DFT results

HSE06 gives B-Nb2O5 (C2/c) a static dielectric constant κ of 34.4. As measured, Nb2O5 (amorphous) has a static permittivity of 41.4 (ac value). r²SCAN+U gives trigonal NiBaTeO6 (P312) a static dielectric constant κ of 10.5. r²SCAN predicts that trigonal ZnBaO2 (P3121) has a static dielectric constant κ of 13.6. HSE06 predicts that ScMo2O6 (P21/c) has a static dielectric constant κ of 28.1. r²SCAN gives monoclinic HfZn2O4 (C2/m) a static dielectric constant κ of 15.4. HSE06 predicts that rhombohedral Ti3La4O12 (R-3) has a static dielectric constant κ of 60.3. HSE06 gives monoclinic Pr2Te4O11 (C2/c) a static dielectric constant κ of 18.8. HSE06 predicts that orthorhombic TiHfO4 (P21212) has a static dielectric constant κ of 73.6. Experiment gives TiHfO4 (phase not stated) a static permittivity of 34.6 (ceramic, furnace-cooled (low) form).